[r2SCAN+rVV10] OH-terminated amorphous SiO2 (4.1 OH nm⁻²), reaction O-H* + Ru(tmm)(CO)3 → O-Ru(CO)3(tmm·H)* (Ru(tmm)(CO)3 = tricarbonyl(trimethylenemethane)ruthenium) at a full inhibitor layer of (3-aminopropyl)triethoxysilane (bound by APTES + H* → SiC7H18NO2* + C2H6O; 1.4 per nm²), 1.45 nm² supercell (remark: an unconfirmed saddle; one patch of a glass that a learned potential made; the slab has a lower form): partial charge of the reacting O atom at the transition state from Bader analysis = -1.54 e, partial charge of the reacting H atom at the transition state from Bader analysis = 0.22 e, partial charge of the reacting Ru atom at the transition state from Bader analysis = 0.97 e, partial charge of the reacting C atom at the transition state from Bader analysis = -0.23 e